Simulation summary

r2SCAN+SOC predicts that a (10-10) slab of LaMgPd (P-62m) (13.2 Å thick film) has a DOS within ~0.2 eV of E<sub>F</sub> of 0.807 states/eV per atom.

r2SCAN predicts that a neutral arsenic self-interstitial (Asᵢ) in Cs₂Sr₂AsBi (P4mm, no. 99) (24-atom cell, from the pure elements) has a formation energy E<sub>f</sub> of 0.2 eV.

r2SCAN+D3(BJ)-ATM predicts that the neutral Ti vacancy (VTi) in AlCTi<sub>2</sub> (R-3m) (28-atom cell, μ<sub>i</sub> = μ<sub>i</sub>(pure element)) has a formation energy E<sub>f</sub> of 5.3 eV.

r2SCAN+D3(BJ)+SOC gives hexagonal WC (P-6m2) a DOS within ~0.4 eV of E<sub>F</sub> of 0.142 states/eV per atom.